Calculated properties

NF3 adsorbed on Si(100)-(2×1), with one Cl on each dimer atom, coverage 0.85 per nm², reacted: split into N (on Si) and 3 × F (on Si), 3 F-N bonds opened
functional: ωB97M-V//r2SCAN+rVV10
remark: not checked against measurements; other products may be lower
adsorption energy with surface reaction, referenced to the gas-phase molecule (exothermic negative): -9.94 eV

F2 on dehydrated amorphous SiO2 with strained, exposed Si and 1.4 free OH/nm², coverage 0.69 per nm², reacted: split into 2 × F (on Si), 1 F-F bond opened
functional: rev-vdW-DF2//r2SCAN+rVV10
remark: the same calculation in r2SCAN+rVV10 missed its lab check; one small patch, and a learned potential made the glass; the surface is metastable, as it has a lower form; other products may be lower
adsorption energy with surface reaction, referenced to the gas-phase molecule (exothermic negative): -5.85 eV